A neutral Y-on-Mg antisite in MgY2Te4 in P-6m2 (28-atom cell) was studied in PBEsol (remark: doubtful), where its net spin magnetic moment per cell equals 0.984 Bohr magnetons.

Within TPSS, Cl substituting for O in Si2N2O in Cmc21 (1 in 6) is found to have a net spin magnetic moment per cell of 1 Bohr magnetons and a maximum site-projected spin moment of 0.172 Bohr magnetons.

The point defect N<sub>O</sub> (next to 1 Co and 3 Cr) in CoMgCr<sub>4</sub>O<sub>8</sub> in #216 (dopant: N, 6.25%) was studied in AM05 (remark: not the ground state; doubtful: the moment doesn't fit the electron count, so bands are partly filled on this k-mesh), where its net spin magnetic moment per cell equals 28.52 Bohr magnetons and its maximum site-projected spin moment equals 2.815 Bohr magnetons.

A neutral W vacancy (site 1 of 2) in NaLaW2O8 in C2 (24-atom cell) was studied in r2SCAN, where its net spin magnetic moment per cell equals 2 Bohr magnetons and its maximum site-projected spin moment equals 0.432 Bohr magnetons.

The point defect O<sub>F</sub> in zhangpeishanite (BaFCl) (dopant: O, 12.5%) was studied in PBE, where its net spin magnetic moment per cell equals 1 Bohr magnetons and its maximum site-projected spin moment equals 0.469 Bohr magnetons.

Within PBE, the point defect P<sub>O</sub> (site 3 of 8) in HfZrTi<sub>2</sub>O<sub>8</sub> in #6 (1 in every 16 substituted) is found to have a net spin magnetic moment per cell of 1.001 Bohr magnetons and a maximum site-projected spin moment of 0.349 Bohr magnetons.

Within LDA+U, the point defect Mg<sub>Zn</sub> (4-fold site) in Co<sub>3</sub>Zn<sub>2</sub>O<sub>8</sub> in #186 (1 in every 4 substituted) is found to have a net spin magnetic moment per cell of 5.997 Bohr magnetons and a maximum site-projected spin moment of 0.756 Bohr magnetons.

Within r2SCAN, B substituting for Si (site 3 of 5) in PbSi5C6 in P3m1 (1 in 15) (remark: doubtful) is found to have a net spin magnetic moment per cell of 0.360 Bohr magnetons and a maximum site-projected spin moment of 0.052 Bohr magnetons.

Within r2SCAN+rVV10, the point defect Bi<sub>Ge</sub> in GeSi<sub>2</sub>N<sub>4</sub> in #9 (1 in every 4 substituted) is found to have a net spin magnetic moment per cell of 1 Bohr magnetons and a maximum site-projected spin moment of 0.194 Bohr magnetons.

The point defect Hf<sub>Pa</sub> in PaCl<sub>5</sub> in #15 (dopant: Hf, 25%) was studied in r2SCAN+D3(BJ)-ATM, where its net spin magnetic moment per cell equals 1 Bohr magnetons and its maximum site-projected spin moment equals 0.403 Bohr magnetons.

Within PBEsol, the point defect Sb<sub>Si</sub> (site 2 of 2) in alpha-Si<sub>3</sub>N<sub>4</sub> in #159 (1 in every 12 substituted) is found to have a net spin magnetic moment per cell of 1 Bohr magnetons and a maximum site-projected spin moment of 0.202 Bohr magnetons.

A neutral Zr vacancy in HfZrO4 in P-4m2 (24-atom cell) was studied in PBEsol, where its net spin magnetic moment per cell equals 4 Bohr magnetons and its maximum site-projected spin moment equals 0.750 Bohr magnetons.

Within PBEsol, the point defect Si<sub>Al</sub> in InGaAlSb<sub>3</sub> in #156 (1 in every 4 substituted) (remark: doubtful) is found to have a net spin magnetic moment per cell of 0.320 Bohr magnetons and a maximum site-projected spin moment of 0.035 Bohr magnetons.

Within mBJ, the point defect V<sub>Cu</sub><sup>×</sup> (site 4 of 4) in InCu<sub>7</sub>O<sub>4</sub> in #10 (simulation box of 24 atoms) (remark: doubtful) is found to have a net spin magnetic moment per cell of 0.102 Bohr magnetons and a maximum site-projected spin moment of 0.014 Bohr magnetons.

The point defect V<sub>Bi</sub><sup>×</sup> in Li<sub>2</sub>NbBiO<sub>6</sub> in #146 (simulation box of 40 atoms) was studied in PBEsol, where its net spin magnetic moment per cell equals 5.002 Bohr magnetons and its maximum site-projected spin moment equals 0.677 Bohr magnetons.

Within PBEsol, the point defect Co<sub>Cu</sub> (site 1 of 2) in Cu<sub>2</sub>ZnHfS<sub>4</sub> in #82 (1 in every 8 substituted) is found to have a net spin magnetic moment per cell of 2 Bohr magnetons and a maximum site-projected spin moment of 1.611 Bohr magnetons.